Calculated properties

YPa2O6 (Immm) | DFT (r2SCAN) | E_f -3.97 eV/atom
K3La3SnS8 (R-3m) | r2SCAN+rVV10 | E_f -1.82 eV/atom
La2Ag5Al3 (P-4m2) | DFT (r2SCAN) | E_f -0.29 eV/atom
TlPuSn2Br8 (P-1) | r2SCAN+U | E_f -1.21 eV/atom
CoInSn4 (C2/c) | DFT (r2SCAN) | E_f 0.12 eV/atom
AcInPuO6 (P-31c) | DFT (r2SCAN) | E_f -2.71 eV/atom
NaMnPuCl6 (P-31c) | r2SCAN+U | E_f -2.08 eV/atom
Zr6TaIn5 (Cmmm) | DFT (r2SCAN) | E_f -0.33 eV/atom
ErAuAl (Pnma) | DFT (r2SCAN) | E_f -0.89 eV/atom
Pd5AgAs (P4/mmm) | DFT (r2SCAN) | E_f -0.25 eV/atom
Co3Rh2Se8 (C2/m) | DFT (r2SCAN) | E_f -0.39 eV/atom
C15H12N2O2S (P2_1) | r2SCAN+rVV10 | E_f -0.12 eV/atom
Y3Te2S (I4/mmm) | r2SCAN+rVV10 | E_f -1.75 eV/atom
BaSrCa2Au (P4/mmm) | DFT (r2SCAN) | E_f -0.34 eV/atom
Au8Sn3Bi3 (C2/m) | DFT (r2SCAN) | E_f -0.01 eV/atom
SrCa2Ag6 (P6/mmm) | DFT (r2SCAN) | E_f -0.25 eV/atom
ordered YSb0.75As0.25 (Cmmm) | r2SCAN+rVV10 | E_f -1.49 eV/atom
Fe3Ir (Immm) | DFT (r2SCAN) | E_f -0.16 eV/atom
YScCuAg (P4mm) | DFT (r2SCAN) | E_f -0.26 eV/atom
Rb2BaNpO5 (Immm) | r2SCAN+U | E_f -2.70 eV/atom
CuCoF4 (I4/mcm) | r2SCAN+U | E_f -2.06 eV/atom
Fe12N5 (P-31m) | DFT (r2SCAN) | E_f -0.01 eV/atom
Rb2ZnBr4 (P2_1/c) | r2SCAN+rVV10 | E_f -1.62 eV/atom
SrPdAl4 (Pmma) | DFT (r2SCAN) | E_f -0.48 eV/atom